bare CsCl-type OsAl(110) with an atomically flat surface, 102 Å² surface cell; DFT-r2SCAN (remark: not checked against measurements; the bare face reconstructs in this cell); k∥-conserving fraction of electron reflection 0.81; interband reflection fraction for electrons 0.35
F/W(100) (bcc) with one F adatom per cell, 161 Å² surface cell; DFT-r2SCAN (remark: not checked against measurements; the bare face reconstructs in this cell); k∥-conserving fraction of electron reflection 0.77; interband reflection fraction for electrons 0.32
fcc-Ir(110) + 1 O adatom/cell, 125 Å² surface cell; DFT-r2SCAN (remark: not checked against measurements); k∥-conserving fraction of electron reflection 0.79; interband reflection fraction for electrons 0.31
thin melt-quenched Si3N4 film on hcp Ru(0001), layer of 48 atoms per nm², mean of 2 samples, 101 Å² surface cell; DFT-r2SCAN (remark: not checked against measurements; a learned potential made the layer); k∥-conserving fraction of electron reflection 0.23; interband reflection fraction for electrons 0.60